DFT results

LDA (VWN) gives LaScO3 (space group P-6m2) an electron effective mass of 0.53 mₑ.
TASK predicts that MgCdZn2Se4 (magnesium cadmium zinc selenide) (space group Pmm2) has an electron effective mass of 0.19 mₑ.